First-principles data

## Nb2IrPt5 [I4/mmm], -3% uniaxial strain along [100], other dimensions held
optB88-vdW results
average DOS within approximately ±0.2 eV of the Fermi level: 0.942 states/eV per atom

## Ti₃HfC₂N₂ [Cmmm, #65]
r2SCAN+SOC results
average DOS within approximately ±0.2 eV of the Fermi level: 0.316 states/eV per atom

## Pt₅SiAs [P4/mmm, #123]
HSEsol results
average DOS within approximately ±0.2 eV of the Fermi level: 0.363 states/eV per atom

## ScZrCoZn [P4mm, #99], strained +4.5% in shear between [001] and [100]
DFT-PBEsol results
remark: doubtful: two programs disagree under PBEsol
average DOS within approximately ±0.2 eV of the Fermi level: 0.854 states/eV per atom
largest on-site spin moment: 0.608 μB

## ZrNbSe₂Te₂ [P2/m, #10]
vdW-DF3-opt2 results
average DOS within approximately ±0.2 eV of the Fermi level: 0.533 states/eV per atom

## CdSiN₂ [R3̄m, #166]
DFT-r2SCAN results
average DOS within approximately ±0.2 eV of the Fermi level: 0.163 states/eV per atom
average Fermi velocity: 2.238 10⁵ m/s

## HfNbSi [Ima2, #46]
HISS results
average DOS within approximately ±0.2 eV of the Fermi level: 0.447 states/eV per atom

## SrAu2As2 [I4/mmm], on the lattice of SrPd2As2
DFT-r2SCAN results
average DOS within approximately ±0.2 eV of the Fermi level: 0.346 states/eV per atom

## V₂Pd [Fmmm, #69]
HSE12s results
average DOS within approximately ±0.2 eV of the Fermi level: 0.700 states/eV per atom
average Fermi velocity: 4.537 10⁵ m/s

## MgZr₂C [R3̄m, #166], constrained to the MgTi₂C lattice
DFT-r2SCAN results
average DOS within approximately ±0.2 eV of the Fermi level: 0.310 states/eV per atom
average Fermi velocity: 4.061 10⁵ m/s
polarization-averaged intraband plasma energy: 3.324 eV
free-carrier plasma energy in the c direction: 2.552 eV
ρ × λ (directional average): 22.05 10⁻¹⁶ Ω m²
ρλ perpendicular to the c-axis: 18.93 10⁻¹⁶ Ω m²

## MnPt₅ [P4/mmm, #123]
MGGAC results
remark: not the ground state
average DOS within approximately ±0.2 eV of the Fermi level: 1.142 states/eV per atom
near-E_F spin polarization: 2.18 %
largest on-site spin moment: 4.082 μB

## Mg₂Rh₃In [Cmmm, #65]
optB88-vdW results
average DOS within approximately ±0.2 eV of the Fermi level: 0.398 states/eV per atom

## ordered Mo₀.₅W₀.₅C [P6₃/mmc, #194]
DFT-PBEsol results
average DOS within approximately ±0.2 eV of the Fermi level: 0.271 states/eV per atom

## Fe2NiGa [F-43m]
optB88-vdW results
average DOS within approximately ±0.2 eV of the Fermi level: 0.552 states/eV per atom
average Fermi velocity: 3.686 10⁵ m/s
near-E_F spin polarization: -10.63 %
largest on-site spin moment: 2.579 μB

## D0a TiCu₃, uniaxially strained by -2% along [010]
OFR2 results
average DOS within approximately ±0.2 eV of the Fermi level: 0.650 states/eV per atom

## Ca₂Pd₃Au [R3̄m, #166]
r2SCAN+rVV10 results
average DOS within approximately ±0.2 eV of the Fermi level: 0.405 states/eV per atom

## Ni3Sn [P63/mmc]
vdW-DF-cx results
average DOS within approximately ±0.2 eV of the Fermi level: 0.579 states/eV per atom

## Cd₂PtAg [Pmmm, #47]
DFT-r2SCAN results
average DOS within approximately ±0.2 eV of the Fermi level: 0.308 states/eV per atom
average Fermi velocity: 10.24 10⁵ m/s
Hill-averaged shear modulus G_H: 31.24 GPa
isotropic Young's modulus in the Voigt–Reuss–Hill (VRH) scheme: 85.86 GPa
Poisson's ratio from the Hill-averaged bulk and shear moduli: 0.374
isotropic aggregate V_P: 3.557 km/s

## BaRhCoP₂ [I4̄m2, #119], constrained to the BaRhCoAs₂ lattice
DFT-r2SCAN results
average DOS within approximately ±0.2 eV of the Fermi level: 0.543 states/eV per atom
near-E_F spin polarization: 35.84 %
largest on-site spin moment: 0.945 μB

## InGeTe₂ [R3̄m, #166], ε_biax = +3% in the (0001) plane
DFT-PBEsol results
average DOS within approximately ±0.2 eV of the Fermi level: 0.427 states/eV per atom
average Fermi velocity: 7.624 10⁵ m/s
polarization-averaged intraband plasma energy: 5.444 eV
basal-plane Drude plasma energy ħω_p: 5.252 eV
free-carrier plasma energy in the c direction: 5.809 eV
ρ × λ (directional average): 15.18 10⁻¹⁶ Ω m²

## NbN [R3m]
optB88-vdW results
average DOS within approximately ±0.2 eV of the Fermi level: 0.472 states/eV per atom
average Fermi velocity: 3.182 10⁵ m/s

## Ru₂Si [P6̄2m, #189], constrained to the Co₂Si lattice
rMS-RPBEl results
average DOS within approximately ±0.2 eV of the Fermi level: 0.510 states/eV per atom

## Cu₃NCl₂I [Pm, #6]
PBEsol+SOC results
average DOS within approximately ±0.2 eV of the Fermi level: 0.719 states/eV per atom
largest on-site spin moment: 0.261 μB
maximum absolute m_orb over all atomic sites: 0.036 μB

## Mo₃Rh₂Ni [P6̄m2, #187]
DFT (LDA) results
average DOS within approximately ±0.2 eV of the Fermi level: 0.952 states/eV per atom